Calculated properties

r2SCAN gives RuPdGa<sub>2</sub> (Fm-3m, No. 225) a unit-cell parameter a of 6.055 Å, a density of 10.38 g/cm3, a mean nearest-neighbour (NN) spacing of 2.622 Å and a minimum interatomic distance of 2.622 Å. r2SCAN gives CoZnSnO4 (Imma) a unit-cell parameter a of 5.960 Å, a cell length b of 6.231 Å and a c of 8.691 Å. PBEsol predicts that Al substituting for Si in Mn2Ni3Si (P63/mmc) (1 in 6) has a unit-cell parameter a of 4.700 Å, a c of 7.298 Å, an average distance from the dopant site to its 6 nearest neighbors of 2.344 Å and a relative change in mean atomic volume of 0.665 %. PBEsol gives TaCo<sub>6</sub>Ga (P4/mmm, No. 123) a unit-cell parameter a of 3.598 Å, a c of 6.993 Å, a density of 11.08 g/cm3, a mean nearest-neighbour (NN) spacing of 2.487 Å and an average distance between Ga and its 12 nearest neighbours of 2.494 Å. r2SCAN predicts that Mg<sub>3</sub>RhIn<sub>3</sub> (P6<sub>3</sub>/mmc, No. 194) has a unit-cell parameter a of 8.705 Å and a c of 4.429 Å. r2SCAN predicts that Ti<sub>6</sub>C<sub>3</sub>O<sub>2</sub> (C2/m, No. 12) has a unit-cell parameter a of 5.273 Å, a cell length b of 9.120 Å, a c of 5.254 Å, a density of 4.955 g/cm3, a mean nearest-neighbour (NN) spacing of 2.081 Å and a β (conventional cell) of 109.5 degrees. r2SCAN predicts that P at the As position (PAs) (8-fold site) in Ca<sub>6</sub>As<sub>3</sub>O<sub>2</sub> (Fmmm, No. 69) (1 in 9) has a unit-cell parameter a of 6.469 Å, a cell length b of 6.470 Å, a c of 23.40 Å, an average distance from the dopant site to its 8 nearest neighbors of 2.967 Å and a relative change in mean atomic volume of -0.570 %. r2SCAN predicts that CsNiCl3-type cesium cadmium bromide has a unit-cell parameter a of 7.761 Å and a c of 6.763 Å. When it is measured, a = 7.68, c = 6.73 Å (RbNiCl3 type, X-ray diffraction).